| Crystal | Case | Functional | Shortest Sn-Cl bond distance [Å] | Longest Sn–Cl bond length [Å] | Distance from adsorbate Sn to the bonded surface O atom [Å] | Height h above the top non-H atom of the adsorbate-free slab [Å] |
|---|---|---|---|---|---|---|
| hydroxylated α-Al<sub>2</sub>O<sub>3</sub>(0001) (15.3 bridging OH/nm²) | Sn atom (bonded to 2 Cl, and to O of the surface) of intact adsorbed SnCl2, coverage 0.73 per nm² | r2SCAN+rVV10 | 2.60 | 2.61 | 2.24 | 2.0 |